Simulation summary

compound & symmetry & case & method & remark & result \\
\hline
CuAu-I ordered InGaAs2 & P-4m2 & Be on Ga's site next to a vacancy of As, In and Ga in alternate (001) planes (the real alloy is mostly random), charge 0, Cs symmetry, local vibrational mode: the 3rd highest of 3 & PBEsol at r²SCAN's lattice & - & ω_harm (64-site cell, 1 k-point) 281 1/cm \\
S-doped rutile TiO2 (1 S replacing O in 16 formula units) & - & stress-free, space group Fmm2 & DD-PBE0 on r²SCAN+rVV10 geometries & not checked against measurements; the rutile cell can't hold a distortion that may lower it & calculated VBM–CBM gap 2.2 eV \\
monolayer of MoS2, then modified (S replaced by 2 O: 2.9 per nm²) & - & recoil ejection of MoO from the surface, kick along the outward normal to the group MoO as a whole, which has 1 Mo-S and 3 Mo-O bonds to the surface and whose Mo lies 1.53 Å below the highest atom, 1.40 nm² cell at 0 K & r2SCAN meta-GGA & not checked against measurements & unrelaxed binding energy of MoO (cost of removal as a neutral unit, all atoms fixed) 9.83 eV \\
YF3 surface with (010) orientation & - & reaction Y* + 3 F* + 2 Si(CH3)3(OCH3)(g) → Y vacancy + YF(OCH3)2(g) + 2 SiF(CH3)3(g) at a top Y atom (originally bonded to 8 F), in-plane supercell area: 1.66 nm2 & rev-vdW-DF2//r²SCAN+rVV10 & r2SCAN+rVV10 missed its lab check on which materials etch & overall reaction energy per atom removed 5.70 eV \\
a shorted capacitor of wurtzite AlN (0001) between Pt(111) electrodes & - & 8 cation planes thick, fcc Pt strained to fit the film, abrupt single-domain model, with 1 N added for each outermost cation at its top interface, polarized toward the top interface & PBEsol on r²SCAN+rVV10 geometries & not checked against measurements; an electrode reconstructed; an electrode reconstructed in the reference capacitor & top-interface n-type SBH change from its stoichiometric value -1.08 eV \\
AlCl3 adsorbed on the CO-precovered Al-terminated RuAl(100) surface (11.2 CO/nm²) & - & periodic surface cell of 1.07 square nanometres & rev-vdW-DF2 & it may split as it lands & total net Bader charge summed over the adsorbate atoms 0.04 e; work function change upon adsorption, ΔΦ 0.25 eV; maximum harmonic vibrational wavenumber of the adsorbate 595 1/cm \\
Mg-doped zinc-blende ZnS (25% of cations replaced) & - & zero external stress, random alloy modelled by one Zn36Mg12S48 SQS & DFT-LDA & not checked against measurements & a-axis lattice parameter 5.370 Å \\
aqueous cleavage of the Si-O bond of Si-OH at a corner of the cube Si8O12, whose other corners bear H (a cluster model of SiO2) by HF & - & 3 extra explicit H2O, [etchant] = 1 M, associative pathway & ωB97M-V/SMD//B3LYP-D4 & this method missed its lab check & ΔG‡ component at 25 °C from the electronic energy in vacuum 42.5 kJ/mol; continuum solvation correction ΔΔG_solv to the free-energy barrier at 25 °C -36.3 kJ/mol; ZPE contribution to ΔG‡ at 25 °C 3.3 kJ/mol; finite-temperature enthalpy correction to the Gibbs free energy barrier (without ZPVE) at 25 °C 0.3 kJ/mol \\
interstitial H near the interface of amorphous HfO2 on amorphous SiO2 & - & 0.8 Å into the amorphous HfO2 from interface 1, bonded to 1 O at charge +1, bonded to 2 Hf at charge -1 & r2SCAN meta-GGA & one site in one model; shallow levels aren't counted & lowest-formation-energy charge state with the Fermi level at the valence band edge of amorphous HfO2 1 e; thermodynamically stable charge state for E_F at the a-HfO2 CBM -1 e \\
amorphous InZnO_x (In/Zn = 1/2) & - & O atom (bonded to 2 In and 2 Zn; 3.66 Å from the defect) at an O vacancy (charge +2; the missing O was bonded to 2 In and 2 Zn; nearest metals Zn at 1.9 Å, In at 1.9 Å, Zn at 2.0 Å, In at 2.5 Å and Zn at 3.0 Å) & HSE06 on r²SCAN geometries & such values missed their lab check; a learned potential made the glass & nuclear quadrupole coupling constant C_Q of ¹⁷O 1.51 MHz \\
amorphous 2:1:3 indium-gallium-zinc oxide & - & O atom (bonded to 1 In and 3 Zn; 2.63 Å from the defect) at an O vacancy holding one H (charge +1; as H on metal; the missing O was bonded to 3 In and 1 Zn; nearest metals In at 2.0 Å, In at 2.1 Å, Zn at 2.5 Å, In at 2.6 Å and Zn at 3.2 Å) & HSE06 on r²SCAN geometries & such values missed their lab check; a learned potential made the glass & nuclear quadrupole coupling constant C_Q of ¹⁷O 2.96 MHz \\
Ni3Si & No. 221 & Zr diffusing by the vacancy mechanism, on the Ni sublattice, in a pair with one Ni vacancy & optB86b-vdW on r²SCAN geometries & not checked against measurements; activation energies built on it missed their lab check & activation energy for migration in three dimensions 1.21 eV; highest transition-state energy among the impurity hops, referenced to the ground-state impurity–vacancy complex 1.21 eV \\